First-principles data

When L21 DyAg2In is calculated with DFT-r2SCAN (remark: 4f levels left out), the calculated band gap is 0.0 eV.
When K2HgZnBr6 (R3) is calculated with r2SCAN+rVV10, the calculated least direct gap with spin-orbit coupling is 2.40 eV.
We ran DFT-r2SCAN on As3 Sc1 Y2 (P-3m1, no. 164) and found that its mean Bader basin volume (Y) is 15.4 Å³, its mean Bader basin volume (Sc) is 11.4 Å³ and its mean Bader basin volume (As) is 32.5 Å³.
We ran DFT-r2SCAN on V3AlC (Pnma) and found that its volume is 12 Å³/atom.
We ran DFT-r2SCAN on Mo2 Ni1 Rh1 (Pmmn, no. 59) and found that its formation energy is -0.1 eV/atom.
We ran DFT-r2SCAN on Au2 La6 O1 (P21/c, no. 14) and found that its nearest neighbours (La–O) is 2.58 Å and its nearest neighbours (La–Au) is 3.06 Å.
We ran DFT-r2SCAN on Fe5 Hf1 (F-43m, no. 216) and found that its magnetisation is 1.71 T and its spin polarisation at Fermi level is -34 %.
When Ag5 Ca1 In7 (Imm2, no. 44) is calculated with DFT-r2SCAN, the mean interband ε2 from 800 to 2500 nm is 72.